Computed values

transition-state theory on ωB97M-V//r2SCAN+rVV10 predicts that the reaction Ru(tmm)(CO)3 → Ru(tmm)(CO)2* + CO (Ru(tmm)(CO)3 = tricarbonyl(trimethylenemethane)ruthenium) on aminated (001) facet of monoclinic HfO$_{2}$ with bridge sites occupied by NH$_{2}$ at 3.8 groups/nm² and OH at 3.8 groups/nm² (at a gas pressure of 10 Pa, in a 1.06 nm² simulation cell) (remark: r2SCAN+rVV10 missed its lab check on sticking probabilities; a lower path may exist; a lower, reacted state exists; the slab has a lower form) has a log10 of the net rate per site in s⁻¹, ignoring competing reactions (150 °C) of -9.6, a log10 of the net rate per site in s⁻¹, ignoring competing reactions (250 °C) of -7.7, a log10 of the net rate per site in s⁻¹, ignoring competing reactions (350 °C) of -6.4 and a log10 of the net rate per site in s⁻¹, ignoring competing reactions (450 °C) of -5.5.